DFT results

With transition-state theory on rev-vdW-DF2//r2SCAN+rVV10, we obtain for the reaction Ru(EtCp)2 → C14H17Ru* + H* (by C-H scission; Ru(EtCp)2 = bis(ethylcyclopentadienyl)ruthenium) at a full inhibitor layer of benzenethiol (bound by PhSH → C6H5S* + ½ H2; 1.9 per nm²), less one molecule per cell, on clean Ru(0001) surface (1.57 nm² cell, gas at 10 Pa) (remark: not checked against measurements; an unconfirmed saddle; assumes that the H is carried off; the inhibitors move aside, over an unknown barrier; with estimated vibrations) a log10(r_net / s⁻¹) per site at 150 °C, competing reactions neglected of 4.2, a log10(r_net / s⁻¹) per site at 250 °C, competing reactions neglected of 4.1 and a log10(r_net / s⁻¹) per site at 350 °C, competing reactions neglected of 4.1.
Calculations on the reaction O-[C3H9Si]* + Cu(hfac)2 → O-Cu(hfac)* + [C3H9Si]hfac (Cu(hfac)2 = bis(hexafluoroacetylacetonato)copper) at a full inhibitor layer of (dimethylamino)trimethylsilane (bound by SiMe3(NMe2) + H* → SiC3H9* + C2H7N; 2.8 per nm²), less one molecule per cell, on amorphous SiO₂ with 4.1 OH/nm² (1.45 nm² cell) with HSE06-D3(BJ)//r2SCAN+rVV10 (remark: not checked against measurements; from a constrained structure, not a true saddle; one patch of a glass that a learned potential made; the slab has a lower form) yield an energy of the transition state with respect to the separated reactants of 1.59 eV and an activation energy E_a referenced to the adsorbed state of 2.48 eV.
With transition-state theory on rev-vdW-DF2//r2SCAN+rVV10, we obtain for the reaction RuCpEt(CO)2 → Ru(C5H5)(CO)2* + Et* (RuCpEt(CO)2 = dicarbonyl(cyclopentadienyl)(ethyl)ruthenium) at a full inhibitor layer of acetic acid (bound by AcOH → C2H3O2* + ½ H2; 5.6 per nm²), less one molecule per cell, on bare TiN(100) surface (1.78 nm² cell, gas at 10 Pa) (remark: not checked against measurements; the product can fall back, so it assumes a further step that takes 1 s; with estimated vibrations) a log10(r_net / s⁻¹) per site at 150 °C, competing reactions neglected of -15.0, a log10(r_net / s⁻¹) per site at 250 °C, competing reactions neglected of -15.0 and a log10(r_net / s⁻¹) per site at 350 °C, competing reactions neglected of -15.0.
With transition-state theory on r2SCAN+rVV10, we obtain for the reaction Ge2H6 → GeH2(GeH3)* + H* on amorphous HfO₂ with 6.7 OH/nm² (1.19 nm² cell, gas at 10 Pa) (remark: this method missed its lab check on sticking probabilities; one patch of a glass that a learned potential made; other bonds change too; the product can fall back, so it assumes a further step that takes 1 s; the product is barely a minimum; with estimated vibrations) a log10(r_net / s⁻¹) per site at 150 °C, competing reactions neglected of -22.5, a log10(r_net / s⁻¹) per site at 250 °C, competing reactions neglected of -20.7, a log10(r_net / s⁻¹) per site at 350 °C, competing reactions neglected of -19.5 and a log10(r_net / s⁻¹) per site at 450 °C, competing reactions neglected of -18.6.
With transition-state theory on r2SCAN+rVV10, we obtain for the reaction C5H14NSi* → CH2* + C4H12NSi* at a full inhibitor layer of (dimethylamino)trimethylsilane (bound by SiMe3(NMe2) → SiC5H14N* + ½ H2; 2.0 per nm²) on clean Cu(100) surface (1.01 nm² cell) (remark: this method missed its lab check on layers' densities and losses; an unconfirmed saddle; the products may lie far above their lowest places; with estimated vibrations) a log10(k_−1/s⁻¹) for the reverse step at 250 °C of 12.7.
Calculations on the reaction Zr(NMe2)4 → C8H23N4Zr* + H* (by C-H scission; Zr(NMe2)4 = tetrakis(dimethylamido)zirconium) at a full inhibitor layer of aniline (bound by aniline → C6H6N* + ½ H2; 2.7 per nm²), less one molecule per cell, on clean W(110) surface (1.48 nm² cell) with r2SCAN+rVV10 yield a Bader partial charge on the reacting C atom in the transition-state structure of 0.29 e and a Bader partial charge on the reacting H atom in the transition-state structure of -0.24 e.
Calculations on the reaction [C4H7O]* + Ru(tmm)(CO)3 → [C4H7O]Ru(tmm)(CO)2* + CO (Ru(tmm)(CO)3 = tricarbonyl(trimethylenemethane)ruthenium) at a full inhibitor layer of butanal (bound by butanal → C4H7O* + ½ H2; 5.9 per nm²), less one molecule per cell, on clean Mo(110) surface (1.54 nm² cell, gas at 10 Pa) with transition-state theory on r2SCAN+rVV10 (remark: not checked against measurements; from a constrained structure, not a true saddle; the final products' energy is unknown; with estimated vibrations) yield a log10(r_net / s⁻¹) per site at 150 °C, competing reactions neglected of -33.4, a log10(r_net / s⁻¹) per site at 250 °C, competing reactions neglected of -27.6 and a log10(r_net / s⁻¹) per site at 350 °C, competing reactions neglected of -23.6.
With transition-state theory on optB88-vdW//r2SCAN+rVV10, we obtain for the reaction Ge-H* + PH2(tBu) → Ge-tBu* + PH3 (PH2(tBu) = (tert-butyl)phosphine) on Ge(100)-(2×1), with one H on each dimer atom (1.28 nm² cell, gas at 10 Pa) (remark: r2SCAN+rVV10 missed its lab check on sticking probabilities; from a constrained structure, not a true saddle; with estimated vibrations) a log10(r_net / s⁻¹) per site at 150 °C, competing reactions neglected of -17.9, a log10(r_net / s⁻¹) per site at 250 °C, competing reactions neglected of -14.5, a log10(r_net / s⁻¹) per site at 350 °C, competing reactions neglected of -12.2 and a log10(r_net / s⁻¹) per site at 450 °C, competing reactions neglected of -10.5.